First-principles data

formula & space group & system & theory & remark & substitution energy [eV] \\
\hline
Hg$_2$STe$_5$Zn$_4$ & P1 & copper on the zinc site (site 4 of 4), 1/12 substitution & r²SCAN+D3(BJ)-ATM & doubtful: it includes the strain energy of another functional's geometry & 1.34 \\
cubic HfO$_7$V$_2$ & Pa$\bar{3}$ & lanthanum on the hafnium site, 1/4 substitution & PBEsol & - & 2.77 \\
Au$_4$Ni$_3$ & I4/mmm & palladium on the gold site (13-fold site), 1/20 substitution & r²SCAN+rVV10 & doubtful: it includes the strain energy of another functional's geometry & -0.29 \\
LaScZn$_2$ & P4/mmm & calcium on the lanthanum site, 1/8 substitution & r2SCAN & - & 0.14 \\